DFT results

compound, case, functional, remark, result
amorphous Al2O3 film surface with an areal OH density of 7.2/nm², "reaction O-[C4H12NSi]* + MoF6 → O-MoF5* + [C4H12NSi]F at a full inhibitor layer of bis(dimethylamino)dimethylsilane (bound by SiMe2(NMe2)2 + H* → SiC4H12N* + C2H7N; 1.8 per nm²), supercell area of 1.11 nm²", r²SCAN+rVV10, not checked against measurements; an unconfirmed saddle; one patch of a glass that a learned potential made; the slab has a lower form, apparent activation energy relative to the separated reactants -0.31 eV
2×1 reconstruction of the clean Si(001) surface, "reaction NH3(g) → NH2* + H* (dissociative adsorption) at neighbouring atoms of two dimers in one row (bare Si and bare Si), surface supercell of 2.36 nm²", HSE06-D3(BJ)//r²SCAN+rVV10, r2SCAN+rVV10 missed its lab check on barriers; the path was followed in a higher electronic state, energy barrier measured from the adsorbed state 1.22 eV; TS energy vs. separated reactants -0.43 eV; reverse barrier 1.60 eV
the reaction SiClN(C(CH3)(NCH(CH3)2))(CH(CH3)2)* → iPr-amd* + SiCl* on Ni/Si-terminated NiSi(111), "iPr-amd: N,N'-diisopropylacetamidinate", harmonic transition-state theory on RPBE//rev-vdW-DF2, the surface itself rearranges, log10 kf(200 °C) in s⁻¹ 6.3; log10 kf(300 °C) in s⁻¹ 7.7; log10 kf(400 °C) in s⁻¹ 8.7
"clean Si(001)-2×1, with one C atom in the nearest like top site that isn't bonded to the site", "reaction SiH3CH3(g) → SiH2CH3* + H* (dissociative adsorption) at the two atoms of one dimer (bare Si and bare Si), 2.36 nm² cell", RPBE//r²SCAN+rVV10, not checked against measurements, "pre-reaction adsorption energy, negative when bound -0.05 eV; reaction energy relative to the separated reactants -1.71 eV"
a 4-atom Co cluster on bare TiN(100), lowest heaped or upright form, r²SCAN+rVV10, -, "shortest Co-Co distance in the cluster 2.22 angstrom; nearest-neighbor distance to a surface N atom 1.82 angstrom; sum of the Bader charges of the cluster atoms -0.22 e; net spin magnetisation of the cluster by Hirshfeld partitioning 7.1 μ_B; E_adh, frozen free-cluster reference (positive = bound) 6.11 eV"
"H-passivated Si0.25Ge0.75(001)-2×1, except at the reaction site", "reaction Ge2H6(g) → GeH3* + GeH3* (dissociative adsorption) at the two atoms of one dimer (bare Si and bare Si), surface supercell of 2.51 nm²", transition-state theory on HSE06-D3(BJ)//r²SCAN+rVV10, r2SCAN+rVV10 missed its lab check on barriers; a lower path may exist; one random arrangement of the alloy, "log10(rate/s⁻¹) per free site from the gas at 1 Torr, 300 °C 1.4; log10(rate/s⁻¹) per free site from the gas at 1 Torr, 400 °C 1.4; log10(rate/s⁻¹) per free site from the gas at 1 Torr, 500 °C 1.4; log10(k/s⁻¹) from the adsorbed state at 300 °C 6.6; log10(k/s⁻¹) from the adsorbed state at 400 °C 7.4; log10(k/s⁻¹) from the adsorbed state at 500 °C 8.1"
amorphous ternary oxide containing indium and gallium in a mole ratio of 1 to 2, "O atom (bonded to 2 In and 1 Ga; 2.81 Å from the defect) at an O vacancy (charge 0; the missing O was bonded to 1 In and 2 Ga; nearest metals Ga at 1.6 Å, Ga at 1.8 Å, In at 2.2 Å, Ga at 3.2 Å and Ga at 3.5 Å)", DFT-r2SCAN, not checked against measurements; a learned potential made the glass; with the core hole its sign may differ, "initial-state O 1s core-level binding energy shift relative to the O average in the defect-free film -0.17 eV; ΔEB(O 1s, initial state) with respect to the same site in the defect-free cell 0.21 eV"
reaction 2 Ru(Me-amd)2(CO)2(g) + 9 SiH2Cl2(g) → Ru2Si3(s) + 6 SiHCl3(g) + 4 CH3NCCH2(g) + 4 HCN(g) + 4 CO(g) + 12 H2(g), "Me-amd: N,N'-dimethylacetamidinate", ωB97M-V with measured sublimation enthalpies and rev-vdW-DF2's formation energy of the solid, this method missed its lab check, ΔH_298K for the reaction 9.92 eV
displacement of 4 H2O from [Hg(H2O)6]²⁺(aq) by C2H2N3⁻(aq) to form [Hg(C2H3N3)(OH)(H2O)]⁺(aq), "ligand, in any protonation state: 1,2,4-triazole", DLPNO-CCSD(T)/CBS//B3LYP-D4 plus ωB97M-V/SMD solvation with no outer waters, the same calculation in ωB97M-V/SMD missed its lab check; the method's mean absolute error on like measurements is 9.5 log units, log10 of the complex formation constant at 25 °C 27.7
the gas-phase reaction [GaMe2(vinyl)]2 → 2 GaMe2(vinyl), -, CCSD(T)//PBE0-D3(BJ), not checked against measurements, heat of dissociation at 298 K 68.8 kJ/mol
monoclinic hafnium oxide, "F–Mg complex (F_O–Mg_Hf), ground-state configuration in each charge state", DD-r²SCAN, not checked against measurements, "relaxation volume in charge state -1 with the Fermi level at the valence band maximum 1.4 Å³; relaxation volume in charge state -1 with the Fermi level at the conduction band minimum 0.1 Å³; dΔE_f/dε for (001) in-plane biaxial strain (positive in tension), q = -1, εF = 0 at the VBM 7 meV/%; formation energy strain slope, uniaxial tension ∥ [100], q = -1, EF − E_VBM = 0 -54 meV/%"
gaseous NbH2⁻, "quintet, anion of: niobium dihydride", ωB97X-D3(BJ), -, Hirshfeld charge of the niobium atom -0.40 e; Hirshfeld partial charge on each hydrogen atom -0.30 e; Hirshfeld spin on Nb 3.91; Hirshfeld ρs per H atom 0.04